Calculated properties

[MN12-L] trigonal Cd3Be3Se2Te4 (P3m1, #156): electron band mass = 0.16 mₑ
[GGA-PBEsol] ScGa2AlN4 (Pmm2): electron band mass = 0.29 mₑ
[N12] RbIBr (C2/m): electron band mass = 0.78 mₑ
[HSE] rhombohedral LuLiTe2 (R-3m, #166): electron band mass = 0.36 mₑ